Simulation summary

gas-phase reaction Ni(OAc)2 → Ni(OAc) + OAc by a collision-limit estimate on PBE0-D3(BJ) (remark: not checked against measurements; a ground state's spin is unsure) → maximum possible log10 k∞ at 200 °C, k∞ in s⁻¹ -25.1, maximum possible log10 k∞ at 300 °C, k∞ in s⁻¹ -17.4, maximum possible log10 k∞ at 400 °C, k∞ in s⁻¹ -12.0
gas-phase reaction AlF3(py) → AlF3 + pyridine, py: pyridine by a collision-limit estimate on CCSD(T)//PBE0-D3(BJ) (remark: not checked against measurements) → maximum possible log10 k∞ at 200 °C, k∞ in s⁻¹ -1.5, maximum possible log10 k∞ at 300 °C, k∞ in s⁻¹ 1.9